Na$_4$YSc$_3$Se$_8$ [R-3m, rhombohedral] was studied in r2SCAN meta-GGA, where its electron mass (in the ab plane) equals 0.70 m_e and its electron mass (along c) equals 1.3 m_e. MnAlBr6 [C2/m] was studied in r²SCAN+U+rVV10, where its electron mass (at 22° from the normal to the ab plane) equals 1.0 m_e, its electron mass (along b) equals 2.7 m_e and its electron mass (at 20° from [101]) equals 46 m_e.